[r2SCAN] Ga-Zn-O in the amorphous phase (Ga:Zn at. ratio 1:1), O atom (bonded to 1 Ga and 2 Zn; to 1 Ga and 3 Zn without the defect; 3.89 Å from the defect) at interstitial H (charge +1; as a hydroxyl; nearest metals Zn at 2.4 Å, Zn at 2.4 Å, Zn at 2.4 Å, Zn at 2.7 Å and Ga at 2.7 Å) (remark: such values missed their lab check; a learned potential made the glass): ¹⁷O C_Q = -3.95 MHz, asymmetry ηQ of the quadrupole coupling tensor = 0.85
[r2SCAN+rVV10] β-Si3N4(0001) covered with NH2 (6.0 nm⁻²) and NH (6.0 nm⁻²), band of the antisymmetric C-H stretch of CH2 bonded to C and N (mixed with the C-H stretch of CH3 bonded to N; 2 modes per cell) at the reacting site after the step N-Hf(NH2)(NEtMe)2* + NH3 → N-Hf(NH2)2(NEtMe)* + HNEtMe (earlier: Hf(NEtMe)4 binds at N-H and loses NEtMe as HNEtMe, then NH3 replaces the grafted group's NEtMe with NH2, releasing HNEtMe), computational cell 1.5 nm² in area (remark: not checked against measurements; the product may have lower forms): IR band intensity per simulation cell (electric field along the surface normal) = 53 km/mol
[binary-encounter-Bethe (BEB) theory on Hartree-Fock orbitals with an ωB97M-V threshold] gaseous GeH2(NCMe), name: (acetonitrile)dihydridogermanium (remark: this method missed its lab check): peak electron-impact total ionization cross section (TICS) = 11.0 Å²
[r2SCAN] zinc-blende gallium(III) phosphide (F-43m), defect pair of a substitutional magnesium impurity at the gallium site and a gallium vacancy, ground-state structure at each charge state q (remark: not checked against measurements): Ω_rel for q = -2 with EF at the valence-band maximum = -13.1 Å³, relaxation volume for q = -2, EF at the CBM = -7.0 Å³, (dE_f/dε_∥)_min over orientations, (001) biaxial strain, tension positive, q = -2, EF = E_VBM = 18 meV/%, maximum dE_f/dε over defect orientations for biaxial tensile strain in the (001) plane, q = -2, EF at the VBM = 211 meV/%, dE_f/dε for uniaxial stress ∥ [110] (ε > 0 in tension, q = -2, EF = E_VBM, min. over orientations) = -15 meV/%, max ∂E_form/∂ε for [110] uniaxial stress, tension positive, maximum taken over orientations, charge state q = -2, εF = VBM = 223 meV/%
[r2SCAN+rVV10] α-cristobalite SiO2(101) with 4.9 single silanols per nm², band of the rock of CH3 bonded to Si (mixed with the antisymmetric Si-C stretch of CH3 bonded to Si; motion of the slab's own bonds; the 3rd highest in wavenumber of 3 such; 2 modes per cell) at the reacting site before the step O-SiMe3* + SiH(NMe2)3 → O-SiH(NMe2)2* + SiMe3(NMe2) (earlier: SiMe3(NMe2) binds at O-H and loses NMe2 as HNMe2), 1.6 nm² cell (remark: not checked against measurements; less sure, as it couples to atoms that were held): IR band intensity per simulation cell (electric field along the surface normal) = 1.8 km/mol
[RPBE] Pt transport along the (10-11)/[1-210] symmetric tilt grain boundary in hexagonal close-packed Ru (remark: the same calculation in r2SCAN missed its lab check): E_segr vs the solute in its ground-state site in bulk Ru (<0 = bound) = -0.06 eV
[rev-vdW-DF2] bare (0001) surface of hexagonal La2O3, band of the antisymmetric La-O stretch of O bonded to Hf and three La (one mode per cell) at the reacting site after the step HfCl4 → HfCl3* + Cl*, computational cell 1.2 nm² in area (remark: other bonds also changed, which the equation doesn't show; the product may have lower forms): average length of the stretching bonds = 2.451 Å
[RPBE on rescaled PBEsol geometries] Ni (Fm-3m), free-standing 0.73 nm diameter [100] nanowire, 14 atoms per repeat, 300 K, current along the wire (remark: not checked against measurements; a lower magnetic state may have been missed): Sharvin conductance at a Fermi-level offset of -0.2 eV = 5.69 G₀, Sharvin conductance at a Fermi-level offset of -0.1 eV = 6.59 G₀, Sharvin conductance at a Fermi-level offset of +0.1 eV = 6.72 G₀, Sharvin conductance at a Fermi-level offset of +0.2 eV = 5.45 G₀